Simulation summary

monoclinic aluminium telluride (Cc), (010)-oriented surface by band alignment in G0W0 (on r2SCAN's bands) -> IP (G0W0, most stable surface) 6.10 eV, depth of the G0W0 conduction band minimum below the vacuum level at the most stable surface 3.47 eV